First-principles data

(001)Si/SiO2 structure (model no. 3), Si atom (bonded to 3 Si at 2.35 to 2.39 Å; 3.7 Å from the defect's centre; 8.9 Å into the Si from the interface) at a Si vacancy (charge -2; 8.8 Å into the Si from the interface) in a stack / PBEsol ΔSCF on HSE06 geometries (remark: atoms' shifts narrowly missed their lab check; one small model of the interface; the carrier is trapped on other atoms nearby; the frozen core made Si's shifts 12% too large in test molecules; not converged with the cell's size) / core-level Si 2p binding-energy shift (relative to the mean line inside the Si without the defect): -1.13 eV / initial-state part of the Si 2p shift (relative to the mean line inside the Si without the defect): -0.91 eV